rev-vdW-DF2 predicts that Fe(acac)3 adsorbed on the clean Cu(111) surface (intact molecule, surface coverage 0.67 nm^-2) (remark: the same calculation in r2SCAN+rVV10 missed its lab check; partly dissociated, with a bond stretched by over 18%) has an adsorbate binding energy Eb (more negative = stronger binding) of -1.65 eV.